DFT results

compound	symmetry	theory	average volume per atom [A^3/atom]
Pd$_6$Au$_5$Cd	#10	MACE-MPA-0 (machine-learned potential)	16.9